{"formula": "Pt₄CuZn₃", "sg": "I4/mmm", "xc": "PBEsol", "volume [Å³/atom]": 13.8}
{"formula": "Ti₄CoAg", "sg": "P4/mmm", "xc": "PBEsol", "density of states within about 0.2 eV of the Fermi level [states/eV per atom]": 0.674, "spin polarisation near the Fermi level [%]": -1.34, "largest spin moment on one atom [μB]": 0.430, "magnetocrystalline anisotropy (positive for an easy axis) [meV/atom]": -0.001, "magnetocrystalline anisotropy per volume (positive for an easy axis) [MJ/m³]": -0.008, "orbital moment of the most magnetic element [μB]": 0.015}